With GGA-PBEsol, we obtain for CaRu2B2 (I4/mmm) an E_f of -0.3 eV atom⁻¹.